DFT results

Calculations on CdGeAs₂ [Aem2, orthorhombic] (ε_biax = +0.8% in the (100) plane) with DFT-PBEsol yield a volume per atom of 25.4 Å3/atom.

Calculations on ordered SnS₀.₅Te₀.₅ [P4/mmm, tetragonal] with DFT-PBE yield a volume per atom of 29.3 Å3/atom.